La on Zr's site in monoclinic ZrO2 (P21/c) (charge 0, spin 1/2, about C1 symmetry, nucleus: Zr with 7 O at 2.04 to 2.26 Å, 3.18 Å from the atom with the most spin) was studied in r2SCAN on HSE06 geometries (remark: a lower, rearranged state exists), where its ⁹¹Zr nuclear quadrupole coupling constant (NQCC) equals -21.5 MHz and its spin-up minus spin-down electron count in the atom's Voronoi cell equals -0.004 electrons.